Calculations on In4TeS (Cm, No. 8) (1/1 superlattice) with MS-PBEl yield a DOS within ~0.4 eV of E_F of 0.299 states/eV per atom.

With optB88-vdW, we obtain for In2Ag (P63/mmc, No. 194) a DOS within ~0.4 eV of E_F of 0.374 states/eV per atom.